{"compound": "MoAsP", "space_group": "#8", "method": "optB88-vdW", "remark": "doubtful: it includes the strain energy of another functional's geometry", "energy relative to the composition-weighted average of MoP2 and MoAs2 in their C2/m forms [meV atom⁻¹]": 24.69}